formula & space group & system & method & remark & result \\
\hline
hexagonal Ga3RhIr2Zr3 & P-62m & - & optB88-vdW & - & density of states within about 0.2 eV of the Fermi level 0.517 states/eV per atom \\
hexagonal AlPtNb & P-62m & - & r2SCAN & - & density of states within about 0.2 eV of the Fermi level 0.675 states/eV per atom \\
UIr2Ge2 & I4/mmm & +1% biaxial strain in the (001) plane & v2-sregTM & not the ground state & density of states within about 0.2 eV of the Fermi level 1.022 states/eV per atom; spin polarisation near the Fermi level 55.97 %; largest spin moment on one atom 2.271 μB \\
tetragonal CuRhTi6 & I4/mmm & - & r2SCAN & - & density of states within about 0.2 eV of the Fermi level 0.916 states/eV per atom \\
Ba2IrRhSb2F2 & P-4m2 & - & HSE06 & - & density of states within about 0.2 eV of the Fermi level 0.323 states/eV per atom \\
orthorhombic CoRuMo & Amm2 & (001) biaxial strain, ε = +1% & PBEsol & - & density of states within about 0.2 eV of the Fermi level 1.039 states/eV per atom; energy relative to the unstrained cell 4.284 meV/atom; mean in-plane stress, positive in tension 5.198 GPa \\
hexagonal GaCoU & P-62m & - & LDA & - & density of states within about 0.2 eV of the Fermi level 1.506 states/eV per atom; spin polarisation near the Fermi level 44.37 %; largest spin moment on one atom 0.836 μB \\
orthorhombic NiTa4 & Fmmm & - & SOGGA & - & density of states within about 0.2 eV of the Fermi level 1.110 states/eV per atom \\
TiTa2Mo4 & C2/m & - & vdW-DF2 & - & density of states within about 0.2 eV of the Fermi level 0.740 states/eV per atom \\
rhombohedral Pt2PdSb2 & R-3m & - & WC & - & density of states within about 0.2 eV of the Fermi level 0.376 states/eV per atom \\
trigonal TiHf2Se3Te3 & P3m1 & - & LDA & doubtful: the average over energy may be far from the value at the Fermi level itself, and can even change the other way & density of states within about 0.2 eV of the Fermi level 0.280 states/eV per atom \\
tetragonal Ti2LaBaN5 & P4/mmm & in the unit cell of BaLaTi2O5 & WC & - & density of states within about 0.2 eV of the Fermi level 0.608 states/eV per atom \\
NbAg3 & P4/nmm & - & HSE06 & - & density of states within about 0.2 eV of the Fermi level 0.375 states/eV per atom \\
hexagonal SnIn2Ni6Sb & P-6m2 & - & SCAN & - & density of states within about 0.2 eV of the Fermi level 0.578 states/eV per atom \\
cubic In2Sr6O & Fm-3m & uniaxial strain ε = -0.5% along [111] & HSE06 & - & density of states within about 0.2 eV of the Fermi level 1.006 states/eV per atom; energy relative to the unstrained cell 0.135 meV/atom; uniaxial stress, positive in tension -0.261 GPa \\
Sc2RuIr & Fm-3m & - & TASK & - & density of states within about 0.2 eV of the Fermi level 0.397 states/eV per atom; mean Fermi velocity 8.608 10⁵ m/s \\